{"compound": "HfO₂ (hafnium dioxide)", "space_group": "Pca2₁, no. 29", "system": "Ta_Hf center, charge -2, spin 1/2, about C1 symmetry, nucleus: Ta with 6 O at 2.06 to 2.37 Å, part of the defect and with the most spin", "method": "HSE06", "remark": "transition-metal guests' couplings missed their lab check; this charge is never the stable one; the electron may be partly the host's own; the orbital term is left out, and may be large; the isotropic part lacks core polarization; in a test radical the isotropic part was over 25% off the all-electron value", "dipolar hyperfine coupling constant of ¹⁸¹Ta (T in A∥ = a_iso + 2T) [MHz]": 46.6}